First-principles data

HSE06 run on rhombohedral ordered GeTe0.5Se0.5 (R-3m) finished: computed minimum direct energy gap = 0.53 eV